Calculated properties

GaB$_4$As$_3$PSb (P1), -2.4% uniaxial strain along [100] / DFT-r2SCAN / volume 15 Å³/atom
AgIrS2 (P-3m1) / DFT-HSE06 / volume 18 Å³/atom
Mn$_2$Fe$_2$PdPt (P2/m) / DFT-HSE06 (remark: not the ground state) / volume 15 Å³/atom
Ag$_2$Ga$_2$TeSe$_3$ (C2) / r²SCAN-L / volume 27 Å³/atom